According to r2SCAN meta-GGA, ZrPd4Zn3 (space group R-3m) has a plasma frequency of 5.23 eV, a rms Fermi velocity of 6.21 ×10⁵ m/s, a resistivity times mean free path of 11.3 ×10⁻¹⁶ Ω m², a lowest plasma frequency of 4.58 eV, a highest plasma frequency of 5.53 eV and a resistivity times mean free path along best axis of 10.3 ×10⁻¹⁶ Ω m².